Si2 adsorbed on Rh(111) / rev-vdW-DF2 (remark: an adsorbate's atoms are at most weakly bonded to each other; some starts fell apart, so it may be short-lived) / net adsorbate charge (Bader partitioning of the electron density): 1.48 e / Δφ on adsorption at 1.01 nm² per adsorbate: -0.18 eV / highest harmonic wavenumber of the adsorbate: 322 1/cm
SiBr4 on am-Al2O3 with a surface OH concentration of 7.2×10¹⁴ cm⁻², adsorbed without dissociation, 0.90/nm² / r2SCAN+rVV10 (remark: one small patch, and a learned potential made the glass; the surface is metastable, as it has a lower form; at best metastable, as a reacted form is lower in r2SCAN+rVV10) / Bader net charge on the adsorbed molecule or its fragments: 0.06 e / adsorption-induced vacuum level shift: 1.01 eV
Si-terminated IrSi(011) slab (axes b < a < c) carrying adsorbed IrCl(CO)2 / rev-vdW-DF2 / net adsorbate charge (Bader partitioning of the electron density): -0.99 e / Δφ on adsorption at 1.57 nm² per adsorbate: 0.17 eV / highest harmonic wavenumber of the adsorbate: 2032 1/cm
CH3CCCCH2 on Mo(110) / rev-vdW-DF2 / net adsorbate charge (Bader partitioning of the electron density): -1.68 e / Δφ on adsorption at 1.12 nm² per adsorbate: -0.39 eV / highest harmonic wavenumber of the adsorbate: 3037 1/cm
CH3NC adsorbed on Al/Ir-terminated IrAl(110) / rev-vdW-DF2 / net adsorbate charge (Bader partitioning of the electron density): -0.03 e / Δφ on adsorption at 1.02 nm² per adsorbate: -1.26 eV / highest harmonic wavenumber of the adsorbate: 3008 1/cm
MoOCl4 on am-HfO2 with a surface OH concentration of 6.7×10¹⁴ cm⁻², adsorbed without dissociation, 0.84/nm² / r2SCAN+rVV10 (remark: one small patch, and a learned potential made the glass; at best metastable, as a reacted form is lower in r2SCAN+rVV10; a bond of the surface opens) / Bader net charge on the adsorbed molecule or its fragments: -0.48 e / adsorption-induced vacuum level shift: 0.65 eV
CH2CH2I adsorbed on Ru(0001) precovered with 5.9 CH3 per nm², 1.02 nm² cell / rev-vdW-DF2 (remark: an adsorbed state may be short-lived) / net adsorbate charge (Bader partitioning of the electron density): -0.20 e / work function change upon adsorption, ΔΦ: 0.11 eV / highest harmonic wavenumber of the adsorbate: 3046 1/cm
tBuOH adsorbed on bare W(110), adsorbed without dissociation, 0.88/nm² / r2SCAN+rVV10 / Bader net charge on the adsorbed molecule or its fragments: -0.02 e / adsorption-induced work function change: -1.19 eV
IrF2 on Ir(211) / rev-vdW-DF2 (remark: some starts fell apart, so it may be short-lived) / net adsorbate charge (Bader partitioning of the electron density): -0.52 e / Δφ on adsorption at 1.09 nm² per adsorbate: 0.60 eV / highest harmonic wavenumber of the adsorbate: 582 1/cm
Ti(HCl)CpNCl adsorbed on N/Ti-terminated TiN(100) / rev-vdW-DF2 (remark: some starts fell apart, so it may be short-lived) / net adsorbate charge (Bader partitioning of the electron density): -0.82 e / Δφ on adsorption at 1.07 nm² per adsorbate: 0.18 eV / highest harmonic wavenumber of the adsorbate: 3147 1/cm
C2H5SH* on an otherwise adsorbate-free Co(0001) facet, adsorbed without dissociation, 1.19/nm² / r2SCAN+rVV10 (remark: at best metastable, as a reacted form is lower in r2SCAN+rVV10) / Bader net charge on the adsorbed molecule or its fragments: -0.07 e / adsorption-induced work function change: -1.37 eV / absolute Hirshfeld spin moment of the adsorbate: 0.04 Bohr magnetons
SiMe3Cl adsorbed on hydroxylated wurtzite ZnO(10-10), with 3.0 terminal OH, 3.0 bridging OH and 3.0 H2O per nm², adsorbed without dissociation, 0.75/nm² / r2SCAN+rVV10 (remark: at best metastable, as a reacted form is lower in r2SCAN+rVV10) / Bader net charge on the adsorbed molecule or its fragments: 0.01 e / adsorption-induced vacuum level shift: -0.39 eV
monatomic silicon adsorbed on the (110) facet of gamma-phase TiAl terminated by aluminum atoms / rev-vdW-DF2 / net adsorbate charge (Bader partitioning of the electron density): -1.38 e / Δφ on adsorption at 1.37 nm² per adsorbate: 0.16 eV / highest harmonic wavenumber of the adsorbate: 256 1/cm
Mo(N(CH3)2)(NH2) adsorbed on Mo/N-terminated β-Mo2N(001) / rev-vdW-DF2 / net adsorbate charge (Bader partitioning of the electron density): -0.43 e / Δφ on adsorption at 1.08 nm² per adsorbate: -0.70 eV / highest harmonic wavenumber of the adsorbate: 3402 1/cm
CH3NHCHC adsorbed on Ni(111) / rev-vdW-DF2 / net adsorbate charge (Bader partitioning of the electron density): -0.40 e / Δφ on adsorption at 0.85 nm² per adsorbate: -1.15 eV / highest harmonic wavenumber of the adsorbate: 3311 1/cm
RuCp2 adsorbed on bare Ge(100), with buckled dimers (p(2×2)), coverage 0.78 per nm², intact / r2SCAN+rVV10 (remark: partly dissociated, with a bond stretched by over 18%) / Bader net charge on the adsorbed molecule or its fragments: -0.22 e / adsorption-induced vacuum level shift: -1.09 eV
benzotriazole adsorbed on amorphous SiO2 with 4.1 Si-CH3 per nm², coverage 0.69 per nm², intact / r2SCAN+rVV10 (remark: one small patch, and a learned potential made the glass) / Bader net charge on the adsorbed molecule or its fragments: 0.01 e / adsorption-induced vacuum level shift: 0.23 eV
Ta(NH)I5 adsorbate on an ε-TaN(10-11) slab with N termination / rev-vdW-DF2 (remark: a pose with a barely broken bond is lower; some starts fell apart, so it may be short-lived) / net adsorbate charge (Bader partitioning of the electron density): -1.26 e / Δφ on adsorption at 1.12 nm² per adsorbate: 0.52 eV / highest harmonic wavenumber of the adsorbate: 2969 1/cm
Ti(C6H6)* on Si-terminated C54-TiSi2(111) / rev-vdW-DF2 / net adsorbate charge (Bader partitioning of the electron density): 0.88 e / Δφ on adsorption at 1.36 nm² per adsorbate: -0.79 eV / highest harmonic wavenumber of the adsorbate: 3119 1/cm
CH4 adsorbed on bare Cu2O(111), coverage 0.81 per nm², intact / r2SCAN+rVV10 (remark: distant slab atoms move, so it may depend on the cell's size; the surface is metastable, as it has a lower form) / Bader net charge on the adsorbed molecule or its fragments: 0.04 e / adsorption-induced vacuum level shift: -0.55 eV
Si2H6 adsorbed on Si-terminated NiSi2(111) precovered with 3.3 acac per nm², 1.54 nm² cell, acac: acetylacetonate / rev-vdW-DF2 / net adsorbate charge (Bader partitioning of the electron density): 0.00 e / work function change upon adsorption, ΔΦ: 0.13 eV / highest harmonic wavenumber of the adsorbate: 2176 1/cm
SiH3SiH2 on Si-terminated TiSi(210) (b < c < a setting) / rev-vdW-DF2 / net adsorbate charge (Bader partitioning of the electron density): -0.74 e / Δφ on adsorption at 0.97 nm² per adsorbate: 0.10 eV / highest harmonic wavenumber of the adsorbate: 2111 1/cm
SiC adspecies on the Si termination of CoSi2(111) / rev-vdW-DF2 / net adsorbate charge (Bader partitioning of the electron density): -1.38 e / Δφ on adsorption at 1.12 nm² per adsorbate: -0.19 eV / highest harmonic wavenumber of the adsorbate: 854 1/cm
atomic Cl adsorbed on fluorinated rutile SnO2(110), with 4.7 terminal F and 4.7 bridging F per nm², at an adsorbate coverage of 0.78 per square nanometre / r2SCAN+rVV10 / Bader net charge on the adsorbed molecule or its fragments: 0.00 e / adsorption-induced vacuum level shift: 0.00 eV / absolute Hirshfeld spin moment of the adsorbate: 0.94 Bohr magnetons